Computed values

compound & system & theory & remark & ²H quadrupolar coupling constant (C_Q) [MHz] & EFG tensor asymmetry \\
\hline
amorphous InGaZnO4 of low density (5.24 g/cm³) & H atom (neighbours Ga at 1.61 Å (which has 3 O), In at 2.25 Å (5 O); nearest O at 2.68 and 2.69 Å; H at 2.23 Å) at an O vacancy holding two H (charge 0; as two H on metals; the missing O was bonded to 2 In and 1 Ga; nearest metals Ga at 1.8 Å, In at 2.3 Å, In at 2.4 Å, Ga at 3.2 Å and Ga at 3.4 Å) & LAK on r2SCAN geometries & such values missed their lab check, which had only other elements; a learned potential made the glass & 0.074 & 0.12 \\